Calculated properties

rhombohedral CdIn₄P₄S (R3m, no. 160) by vdW-DF3-opt1 => calculated band gap 0.34 eV
NbNiNO (P4/nmm) by HSE06 => calculated band gap 0.00 eV
rhombohedral SnAl₂C (R-3m, no. 166), keeping the GaAl₂C lattice by r2SCAN => calculated band gap 0.00 eV
trigonal W₂Mo₂SSe₇ (P3m1, no. 156), (0001) biaxial strain, ε∥ = +1.5%, ε⊥ = 0 by GFN1-xTB (tight binding) (remark: doubtful: it relaxed to a cell whose proportions differ from the given one's by over 8%) => calculated band gap 0.27 eV
rhombohedral LuBiC₃N₆ (R3, no. 146), (0001) in-plane biaxial strain of -2% by HSE06 => calculated band gap 3.81 eV
ZnTlGaSe2Te2 (C2), on the lattice of ZnInGaSe2Te2 by HSE06 => calculated band gap 0.89 eV
2H-GaS, under 4 GPa by r2SCAN => calculated band gap 1.58 eV [measured: GaS (P63/mmc) at ambient pressure: band gap = 2.53 eV]
orthorhombic Cd₃MgS₂Te₂ (Pmm2, no. 25) by PBEsol => calculated band gap 0.79 eV
monoclinic Pt₁₀CoNi (P2/m, no. 10) by mBEEF (remark: not the ground state) => calculated band gap 0.00 eV
monoclinic C₁₃H₁₁Br₂N₂Sb (Cm, no. 8), under 2 GPa by DD-RSH-CAM => calculated band gap 3.98 eV
monoclinic Al₂B₄PAs₅ (Cm, no. 8) by r²SCAN0 => calculated band gap 1.97 eV
rhombohedral LuInSe₂ (R-3m, no. 166) by HSE06 => calculated band gap 1.01 eV
tetragonal NbSbTe (P4/nmm, no. 129) by HSE06 => calculated band gap 0.00 eV
cubic Rh₇Ag (Fm-3m, no. 225), (001) in-plane biaxial strain of -1.2% by HSE06 => calculated band gap 0.00 eV
monoclinic RuAu₅ (C2/m, no. 12) by PBEsol => calculated band gap 0.00 eV
orthorhombic PbNa₂GeO₄ (I222, no. 23), keeping the PbAg₂GeO₄ lattice by r2SCAN => calculated band gap 3.11 eV
monoclinic C₃H₉ISn (P2₁/m, no. 11) by HSE06+D3 => calculated band gap 5.11 eV
rhombohedral Lu₆TeO₁₂ (R-3, no. 148) by SOGGA11 => calculated band gap 3.24 eV
HfNbZr2Ti4As4 (Amm2) by LDA => calculated band gap 0.00 eV
Si3Bi4 (P-43m) by WC => calculated band gap 0.00 eV
TlSe-type InGaTe₂ (I4/mcm, no. 140), uniaxial strain ∥ [100]: +3% by GW (G0W0@r²SCAN) (remark: doubtful) => calculated band gap 0.51 eV
monoclinic SiGe₅N₈ (Pm, no. 6), shear strain of +1.8% between the [001] and [010] directions by HSE06 => calculated band gap 4.23 eV
monoclinic Pb₂Zn₃HgTe₆ (C2/m, no. 12) by vdW-DF-cx => calculated band gap 0.00 eV
rhombohedral ScBiS₃ (R3c, no. 161) by r²SCAN+rVV10 => calculated band gap 1.90 eV
hexagonal Na₃Tl₃Ga₂N₆ (P-6, no. 174), keeping the Na₃In₃Ga₂N₆ lattice by r2SCAN => calculated band gap 0.00 eV
hexagonal CrSi₂, uniaxial strain ∥ [11-20]: -1% by HSE06 => calculated band gap 1.41 eV [measured: unstrained CrSi2 (P6222): band gap = 0.3 eV (300 K)]
Mo3IrPtAl3 (P3), P3 order with 58% unlike pairs by r2SCAN => calculated band gap 0.00 eV
CuSnZn2O4 (Imm2), at 2 GPa by PBEsol+DMFT => calculated band gap 1.19 eV
monoclinic Sn₂SeTe (Cm, no. 8), uniaxial strain ∥ [100]: -1% by B3LYP => calculated band gap 1.28 eV
CrTi5MoN7 (R3m) by HSE06 => calculated band gap 0.00 eV
LaCdIn2Al4 (P4/mmm), +3% uniaxial strain along [110] by MS2 => calculated band gap 0.00 eV
K4Ag3AuZr2S8 (C2), +1.6% uniaxial strain along [001], other dimensions held by HSE06 => calculated band gap 2.59 eV